## SiSn (P3m1), -0.5% biaxial strain in the (0001) plane
r²SCAN results
calculated minimum direct energy gap: 0.525 eV

## antifluorite Na2S (Fm-3m)
HSE results
calculated minimum direct energy gap: 3.368 eV